DFT results

r²SCAN gives a tungsten interstitial defect in MgZn7Se8 [No. 216] (atomically ordered alloy) a minimum W–Se interatomic distance in charge state +3 of 2.70 Å, a minimum W–Zn interatomic distance in charge state +2 of 2.61 Å, a minimum W–Zn interatomic distance in charge state +1 of 2.58 Å and a minimum W–Zn interatomic distance in charge state 0 of 2.57 Å.